First-principles data

With r2SCAN, we obtain for Bi substituting for Al in rhombohedral perovskite LAO (charge 0, atom: O with 1 Al at 1.78 Å, 1 Bi at 2.20 Å and 4 La at 2.40 to 3.26 Å, 2.2 Å from the defect) a ground-state Bader charge of O of -1.45 e and a defect-induced change in the Bader charge on oxygen of 0.10 e.
Calculations on an O atom (bonded to 1 In and 3 Zn; 3.86 Å from the defect) at interstitial H (charge -1; as H on metal; nearest metals In at 1.8 Å, Zn at 1.9 Å, Zn at 2.1 Å, In at 2.9 Å and In at 2.9 Å) in amorphous InZnO_x (In/Zn = 1/2) with r2SCAN (remark: such values missed their lab check; a learned potential made the glass; usually not the lowest form at this charge) yield a ¹⁷O NMR quadrupolar coupling parameter C_Q of -3.07 MHz and a quadrupolar asymmetry parameter ηQ of 0.01.
Calculations on Au migration by the vacancy mechanism in TaN [P-6m2] (on N's site, paired with a vacancy of N) with r2SCAN (remark: not checked against measurements; may not be converged with the cell's size; the host rearranges differently round the pair and the lone vacancy) yield an Eb(solute–vacancy), with Eb > 0 for attraction of 1.20 eV.
With PBEsol, we obtain for the band of the scissor of CH2 bonded to C and O (3 modes per cell) at the reacting site after the step O-H* + Si(OEt)4 → O-Si(OEt)3* + EtOH on amorphous InGaZnO4 with 6.9 OH per nm² (1.2 nm² cell) (remark: not checked against measurements; one small patch, and a learned potential made the glass; the product may have lower forms) an infrared intensity I⊥ (per cell, field perpendicular to the surface plane) of 4.1 km/mol.